compound, symmetry, system, functional, DOS within ~0.2 eV of EF [states/eV per atom]
InRh3 (1 0 0), I4/mmm, thickness t = 5.9 Å, r2SCAN+SOC, 1.226